DFT results

r2SCAN meta-GGA predicts that Rh_In in ZB InP (total magnetic moment 2 μB for q = 0 and 3 μB for q = -1) (remark: the spin is unsure; such values missed their lab check) has an emission FWHM at 0 K for electron capture in charge state 0 of 0.13 eV and a full width at half maximum of the emission band at 0 K for hole capture at charge -1 of 0.12 eV.

collision-limit rate theory on PBE0-D3(BJ)//ωB97X-D3(BJ) gives the ligand redistribution HfHCl3(g) + AlH3(g) → HfH2Cl2(g) + AlH2Cl(g) (remark: not checked against measurements; no saddle was found, and the real rate may be far lower; the pair may be trapped as a complex) an upper-bound log₁₀[k_∞(100 °C)/(cm³ molec⁻¹ s⁻¹)] of -15.3, an upper-bound log₁₀[k_∞(200 °C)/(cm³ molec⁻¹ s⁻¹)] of -13.8, an upper-bound log₁₀[k_∞(300 °C)/(cm³ molec⁻¹ s⁻¹)] of -12.8 and an upper-bound log₁₀[k_∞(400 °C)/(cm³ molec⁻¹ s⁻¹)] of -12.0.

HSE06 on r2SCAN geometries predicts that an O atom (bonded to 2 In and 1 Zn at 1.98 to 2.24 Å) in amorphous indium-zinc oxide (2:1 In:Zn) (sample 3, generated by quenching, no defect introduced) (remark: such values missed their lab check; a learned potential made the glass) has a C_Q (e²qQ/h) of ¹⁷O of 3.15 MHz.

r2SCAN meta-GGA gives the N_O–Vac_Zn center in GaInO4Zn (space group P2/m) (cation-ordered cell, O site with 2 Ga + 2 Zn neighbours and average bond length 1.99 Å, M = 2 μB at charge +1, M = 1 μB at charge 0) (remark: one charge is never the lowest (negative U); from an extrapolated curve; such barriers missed their lab check, and real ones can be far lower) a Marcus barrier for electron capture in charge state +1 of 0.13 eV, an E_b,p (classical, CC diagram, q = 0 before capture) of 0.01 eV and a non-radiative hole-capture barrier by Marcus theory, starting from charge state 0 of 0.01 eV.

r2SCAN+rVV10 gives the etch reaction SrF2(s) + CO(g) → SrF2(CO)(g) of SrF2 in its bulk form (space group Fm-3m) an overall energy of reaction per atom etched of 4.29 eV.

rev-vdW-DF2 predicts that SiH3CH3 on Si-terminated C54 TiSi2(111) with 10.3 preadsorbed Cl atoms per nm² (cell cross-section 1.36 nm^2) (remark: this method missed its lab check on clean surfaces; the surface itself rearranges; the layer rearranges into a lower form than its reference; may include a further rebuilding of the surface) has a surface binding energy of the adsorbate, E_b (negative if bound) of -0.25 eV.

HSE06 on r2SCAN+rVV10 geometries gives an unsupported (001) nanosheet comprising 6 cationic layers of orthorhombic Pca21-HfO2 (1×2 slab, polar c axis, 3 added F⁻ at the positive face and as many F on O sites at the negative face per 52 Å² cell) (remark: not checked against measurements; it may have no barrier to the lower form; only metastable; the k-mesh can miss a band edge) an EA (bulk band edge, negative polar face) of 2.46 eV.

HSE06 hybrid DFT gives hydrogen interstitial (H_i) in a-In-Mg-Zn-O with In:Mg:Zn = 3:1:2 (remark: a learned potential made the glass; not checked against measurements; leaves out levels buried in the valence band; some of its traps are shallow in r2SCAN, and may ionise in a larger cell) a std. dev. over sites of the occupied Kohn-Sham defect eigenvalue, charge -1, hydroxyl adjacent to two trapped electrons of 0.34 eV.

DFT (PBEsol) predicts that the band of the bend of CH bonded to two C and Ru (mixed with the C-C stretch of CH2 bonded to two C; the 7th highest in wavenumber of 7 such; 3 modes per cell) at the reacting site after the step Ru(chd)(CO)3 → Ru(chd)(CO)2* + CO (chd = 1,3-cyclohexadiene) on hydroxylated α-Al2O3(0001), with 15.3 bridging OH per nm² (1.4 nm² cell) (remark: not checked against measurements; the product may have lower forms) has a per-cell infrared absorption intensity for light polarized normal to the surface of 15 km/mol.

r2SCAN meta-GGA predicts that an additional S atom in a-TiN (results from individual cells averaged) (remark: not checked against measurements; an unconverged hop may be higher; one hop may have a higher saddle; a learned potential made the glass) has a zero-point correction to the activation energy of permeation (from triplet S2 gas) of 0.03 eV.

HSE06 on r2SCAN geometries predicts that the perfect screw dislocation in AlAs (space group F-43m) (Burgers vector 1/2⟨110⟩, line along ⟨110⟩, core structure: glide set, reconstructed with a double period, dipole array with cores 20 Å apart) (remark: this method missed its lab check) has a topmost filled level measured from the top of the bulk valence band, at a bulk gap of 2.09 eV of 0.23 eV and a LUMO energy above the bulk valence-band edge, with a bulk bandgap of 2.09 eV of 1.82 eV.

HSE06 hybrid DFT gives an O vacancy with added H near the interface of SiO2 on Si(001) (0.5 Å into the amorphous SiO2 from interface 1) (remark: one site in one model) a total spin magnetisation in charge state -1 of 0.00 μB, a shortest interatomic distance from the H atom to a bonded neighbour, Si, charge state -1 of 1.506 Å and an IAO-based partial atomic charge on H at total charge -1 of -0.16 e.

PBE0-D3(BJ)//ωB97X-D3(BJ) predicts that the reactant-side complex (gas-phase ligand exchange, YCl3 + SiH2I2 → YCl2I + SiH2ClI) (singlet state) (remark: not checked against measurements) has a 298 K enthalpy referenced to the isolated reactants of -68.1 kJ/mol.

LAK on r2SCAN geometries predicts that an In atom (neighbours O at 2.07, 2.14, 2.16 and 2.33 Å; H at 1.81 Å; nearest metal Zn at 3.30 Å; 1.81 Å from the defect) at an O vacancy holding two H (charge +2; as one H on metal and a hydroxyl; the missing O was bonded to 3 In; nearest metals In at 1.9 Å, In at 2.2 Å, In at 2.7 Å, In at 3.1 Å and In at 3.3 Å) in amorphous indium-zinc oxide (5:1 In:Zn) (remark: such values missed their lab check, which had only other elements; a learned potential made the glass) has a ¹¹⁵In NQCC (C_Q) of 153 MHz and a η_Q of 0.19.

r2SCAN+rVV10 predicts that the reaction SiH2Cl2(g) → SiHCl2* + H* (dissociative adsorption; SiHCl2 goes to the Sn atom and H to the Ge atom) at the two atoms of one dimer (bare Ge and bare Sn) on otherwise H-saturated Ge(001)(2×1) (periodic surface cell, 2.56 nm²) (remark: this method missed its lab check on barriers; one fragment hasn't reached its own site; the product isn't quite the equation's; the saddle may be that of another motion) has an activation energy of the reverse reaction starting from an intermediate of 0.83 eV.

rev-vdW-DF2 on r2SCAN+rVV10 geometries gives the reaction As-Se + HF → As-F + H-Se of one molecule with one As-Se bond in As2Se3 in non-crystalline form (for one 2.41 Å As–Se bond chosen for its low-energy transition state, attacked As coordinated by 3 Se, leaving Se by 2 As, As–Se–As angle 89°) (remark: the same calculation in r2SCAN+rVV10 missed its lab check on reaction energies; a learned potential made the glass) an energy of the product minus that of the free molecule plus the empty glass of 0.16 eV.

HSE06 hybrid DFT gives the Ca_Ga–Cl_O center in β-Ga2O3 (charge +2, spin 1, on the Ga site with 4 O at a mean 1.84 Å and the O site with 3 Ga at a mean 1.91 Å, about C1 symmetry, nucleus: Ca with 6 O at 2.11 to 2.58 Å and 1 Cl at 2.60 Å, part of the defect, 2.18 Å from the atom with the most spin) (remark: the isotropic part lacks core polarization) a ⁴³Ca principal hyperfine constant A_1 (smallest in magnitude) of -2.57 MHz, a Ca-43 hyperfine principal value with the intermediate modulus of -2.71 MHz and a principal ⁴³Ca hyperfine coupling largest in magnitude of -7.25 MHz.

optB88-vdW//rev-vdW-DF2 predicts that the reaction H2O* → OH* + H* on Ir(211) precovered with 1.6 (EtCp) per nm² (1.82 nm² cell) (remark: the same calculation in rev-vdW-DF2 missed its lab check on clean surfaces' barriers; the clean surface's cell may differ in width) has a difference in gas-referenced transition-state energy between the covered and clean surfaces (covered − clean) of -0.04 eV.

HSE06 ΔSCF on r2SCAN+rVV10 geometries gives a C atom (in C11H24N3Zr; bonded to 3 H and N; one of 6 alike) of reacted ZrCp(NMe2)3 (turned into C11H24N3Zr (with H from the slab, on O)) on (001)-oriented anatase TiO2 after surface hydroxylation (4.7 × 10¹⁴ terminal OH groups/cm²) (coverage = 0.78/nm2) (remark: not checked against measurements; the real surface's full reconstruction is left out; other products may be lower) a C 1s core-level shift (CLS) referenced to C with 3 H and one N as bonded neighbors in an isolated ZrCp(NMe2)3 molecule of -0.14 eV.

HSE06 hybrid DFT gives wurtzite ZnS alloyed with Ca at 25% of the cation sites (0 GPa, Zn36Ca12S48 quasirandom supercell, single configuration, one polar domain) (remark: not checked against measurements) an e33 of 0.87 C/m², an e31 of -0.21 C/m², an e15 of -0.17 C/m² and an effective piezoelectric stress coefficient e31,f of a clamped film of -0.72 C/m².

transition-state theory on r2SCAN+rVV10 with RPBE's prefactor predicts that one Hf adatom at the A step of Co(0001), the step with a square microfacet (remark: this method missed its lab check on barriers; the prefactor is assumed, and may be tenfold off) has an exchange rate per path for step descent at 25 °C of 2.4e+08 s⁻¹, an exchange rate per path for step descent at 100 °C of 1.4e+09 s⁻¹, an exchange rate per path for step descent at 250 °C of 1e+10 s⁻¹ and an exchange rate per path for step descent at 400 °C of 3.1e+10 s⁻¹.

rev-vdW-DF2 gives C2H5 adsorbed on Ru(0001) with a precoverage of 5.9 CH3 nm⁻² (cell cross-section 1.02 nm^2) (remark: this method missed its lab check on clean surfaces) a formation energy w.r.t. CH4(g) + H2(g) of 1.13 eV and a shift in adsorption energy vs. the clean surface (positive if weaker) of 0.39 eV.

r2SCAN ΔSCF on r2SCAN+rVV10 geometries predicts that a surface O atom (bonded to H and Si, and to Ga of the adsorbate; donating an H bond to O; 0.1 Å below the adsorbate-free surface's top heavy atom) beside intact adsorbed GaBr3 on silanol-terminated SiO2 (α-cristobalite, (101) face) with 4.9 single ≡Si–OH sites per nm² (coverage = 0.61/nm2) (remark: its lab check passed, but had no case like this) has an E_B(O 1s) (adsorbate-free surface E_vac = 0, calibrated to one experimental line) of 539.49 eV, an oxygen 1s core-electron binding energy shift (ΔCEBE) from the same level in the substrate of 1.52 eV, an O 1s initial-state shift vs. the substrate line of 1.58 eV and an O 1s core-level shift from the substrate line (final-state part only) of -0.06 eV.

HSE06 hybrid DFT predicts that magnesium on the hafnium site near the interface of a-HfO2 on a-InGaZn4O7 (0.7 Å from interface 1 in a-HfO2, coordinated by 5 O) (remark: one site in one model; involves a charge at which the stack's own anions bond to each other; not converged with the cell's size; this method missed its lab check) has a Fermi level above the amorphous HfO2 VBM at which charge states 0 and -2 have equal formation energy of 1.42 eV and a (0/-2) charge transition level below the CBM of amorphous HfO2 of 4.13 eV.

HISS gives oxygen interstitial (O_i) in a-In-Ga-Zn-O with In:Ga:Zn = 5:1:3 (site-averaged) (remark: a learned potential made the glass; not checked against measurements; it may sooner change its charge at most sites; a lower hop is often missed) a lowest single-hop barrier (charge -2, the spare oxide ion moves on) of 1.09 eV and a lowest single-hop barrier (charge 0, the O-O bond passes to another pair of O) of 1.76 eV.

r2SCAN+rVV10 gives rock salt Zn0.67Mg0.33O with S on 8.33% of the anion sites (stress-free, Zn32Mg16O44S4 SQS supercell, one configuration) (remark: not checked against measurements) an a lattice parameter of 4.321 Å.

r2SCAN-D4/SMD//B3LYP-D4 predicts that aqueous-phase scission of the silicon–oxygen bond in Si(OH)3-OSiH3 (a molecular model for SiO2) by the OH⁻ ion (6 added explicit waters, c(etchant) = 1 mol/L, along the associative path) (remark: this method missed its lab check) has a Gibbs free energy of the reactant complex relative to the separated reactants at 25 °C of -21.9 kJ/mol, a free energy of TS1 (Si–O formation with H transfer) relative to the isolated reactants at 25 °C of 34.2 kJ/mol, a Gibbs free energy of the intermediate (adduct) relative to the separated reactants at 25 °C of 2.8 kJ/mol, a Gibbs free energy change ΔG on going from the separated reactants to the second TS (Si–O scission) at 25 °C of 23.5 kJ/mol and a Gibbs energy ΔG of the post-reactive complex relative to the reactants at infinite separation (25 °C) of -27.8 kJ/mol.

rev-vdW-DF2 gives a bilayer of GaSe-type Ga2SeTe (Se-Ga-Ga-Te from the bottom) in AbbA CaaC stacking (sites lettered from the bottom, anions in capitals) (remark: not checked against measurements) a computed band gap E_g of 0.81 eV.

rev-vdW-DF2 predicts that atomic H adsorbed on Si-terminated TaSi2(10-12) precovered with 11.8 Si per nm² (1.53 nm² cell) (remark: this method missed its lab check on clean surfaces) has a formation energy relative to H2(g) of -0.59 eV and a shift in adsorption energy vs. the clean surface (positive if weaker) of -0.23 eV.

harmonic transition-state theory on optB88-vdW//rev-vdW-DF2 predicts that the reaction Al(C2H5)2(Cp)* → Al(C2H5)(Cp)* + C2H5* on Al/Ru-terminated RuAl(110) (remark: the same calculation in rev-vdW-DF2 missed its lab check on barriers) has a reactive sticking coefficient at 300 °C (log10) of 0.0.

r2SCAN meta-GGA predicts that P21/c ZrO2 co-doped with 6.25% Y on the cation sublattice and 3.12% H on the anion sublattice (stress-free, Zr30Y2O62H2 SQS supercell, one configuration) (remark: not checked against measurements) has a shortest pseudocubic lattice parameter of 5.175 Å, an intermediate edge length of the pseudocubic cell of 5.221 Å and a max(a_pc, b_pc, c_pc) of 5.352 Å.

ωB97M-V/C-PCM//B3LYP-D4 predicts that breaking of the Si-O bond of Si(OH)2F-OH by the OH⁻ anion in aqueous medium (3 added explicit waters, c(etchant) = 1 mol/L, along the associative path) (remark: this method missed its lab check; the change with temperature is unreliable) has a log10 of the Eyring rate constant per bond (s⁻¹) at 80 °C and 1 M etchant of 5.4.